Computed values

Compound & System & Theory & Remark & Reaction energy from total electronic energies [eV] & Free energy change of the reaction at 200 °C, 1 bar of each gas [eV] & Free energy change of the reaction at 300 °C, 1 bar of each gas [eV] & Free energy change of the reaction at 400 °C, 1 bar of each gas [eV] \\
\hline
the reaction MoF6(g) + 3 chd(g) → Mo(s) + 3 C6H6(g) + 6 HF(g) & chd: 1,3-cyclohexadiene & RPBE//rev-vdW-DF2 & this method missed its lab check, putting depositions too far uphill & 0.35 & -3.06 & -3.72 & -4.39 \\
reaction Ru(Me-amd)2(CO)2(g) + 2 BH3(g) → Ru(s) + 2 BH2N(C(CH3)(NCH3))(CH3)(g) + 2 CO(g) + H2(g) & Me-amd: N,N'-dimethylacetamidinate & r2SCAN+rVV10//rev-vdW-DF2 & this method missed its lab check, putting depositions too far uphill & -1.22 & -2.58 & -2.84 & -3.10 \\
the reaction Ir(acac)(CO)2(g) + 19/4 O2(g) → Ir(s) + 3 CO2(g) + 4 CO(g) + 7/2 H2O(g) & acac: acetylacetonate & r2SCAN+rVV10//rev-vdW-DF2 & this method missed its lab check, putting depositions too far uphill & -15.35 & -18.80 & -19.48 & -20.16 \\